When the band of the antisymmetric In-O stretch of OH bonded to In (one mode per cell) at the reacting site before the step In-O-H* + HfCl4 → In-O-HfCl3* + HCl (earlier: InMe3 binds at O-H and loses Me as CH4, then H2O replaces the grafted group's Me with OH, releasing CH4 (twice)) on α-cristobalite SiO2(101) slab bearing 4.9 single silanols (≡Si-OH) per square nanometer of surface (1.6 nm² per periodic cell) is calculated with r²SCAN+rVV10 (remark: not checked against measurements), the IIR per cell (E ⊥ surface) is 1.3 km/mol.